Computed values

Compound  Space group  System  Theory  Remark  Highest zone-center phonon [cm-1]
MnHgBeTe3  #44  -  HSE06  not the ground state; without LO-TO splitting  437
In12Mn  #204  -  PBEsol  without LO-TO splitting  122
PtRuMoTa  #47  -  PBEsol  without LO-TO splitting  225
RuNiGe2  P4/mmm  -  MACE-MPA-0 (machine-learned potential)  without LO-TO splitting  205
Sn4PbO9  #5  -  HSE06  without LO-TO splitting  840
ordered Ba0.5Sr0.5SO4  #148  under 15 GPa pressure  PBEsol  without LO-TO splitting  1172
L12 TiPd3  Pm-3m  +1.5% biaxial strain in the (111) plane, other dimensions held  HSE06  without LO-TO splitting  208
ScLa4  #166  under 1.5 GPa pressure  PBEsol  without LO-TO splitting  155
Ba2IrCu  R3m  at 2 GPa  r2SCAN  without LO-TO splitting  202
IrAsS  #29  -  PET-OMAD-S (machine-learned potential)  without LO-TO splitting  382
SnHgSe  #67  -1% biaxial strain parallel to (001)  LDA  without LO-TO splitting  131
AlAgSTe  #24  -  PET-MAD-S 1.6 (machine-learned potential)  without LO-TO splitting  401
PdTaHg  #129  in the unit cell of HgHfPd  r2SCAN  without LO-TO splitting  161
Ga2Zn5S8  #119  -  PET-OMat-S (machine-learned potential)  without LO-TO splitting  353
D022 zirconium trialuminide  -  -  HSE06  without LO-TO splitting  345
NiZnH3  #221  -  HSE06  without LO-TO splitting  1266
FeV3Ta2  #166  -  r2SCAN  without LO-TO splitting  416
dizirconium carbide  #162  -  PET-OMAD-S (machine-learned potential)  without LO-TO splitting  586
LaRuIrP2  I-4m2  -  PBEsol  without LO-TO splitting  410
HgBeZnTe3  P3m1  -  PBEsol  without LO-TO splitting  465
CuTiSi2  #129  -  PBEsol  without LO-TO splitting  377
La2AgZn3  Cm  -  SevenNet-l3i5 (machine-learned potential)  without LO-TO splitting  145
silicon telluride  #166  -  r2SCAN+rVV10  without LO-TO splitting  332
CuNiSc  #74  -  PBEsol  without LO-TO splitting  330
Ga2W  #63  -  r2SCAN  without LO-TO splitting  279
CdCu2Cl4  #111  in the unit cell of Cu2ZnCl4  r2SCAN  without LO-TO splitting  293
Ti2MgC  #166  -  PBEsol  without LO-TO splitting  655
CdSiBi2  #122  -  r2SCAN  without LO-TO splitting  298
W2GeSi  Fm-3m  -  MACE-MPA-0 (machine-learned potential)  without LO-TO splitting  225
Sr3BPO3  #194  -  r2SCAN  without LO-TO splitting  1255
ordered Hg0.8Zn0.2S0.8Se0.2  #160  in the unit cell of Cd4ZnS4Se  r2SCAN  without LO-TO splitting  320
NiAsTe  Pmn21  on the lattice of NiAsSe  SevenNet-l3i5 (machine-learned potential)  without LO-TO splitting  307